First-principles data

The (11-20) facet of Ir3RhCo4 in R3m, no. 160 (4.0 Å thick film) was studied in GGA-PBEsol, where its net magnetic moment equals 0.87 μB/atom.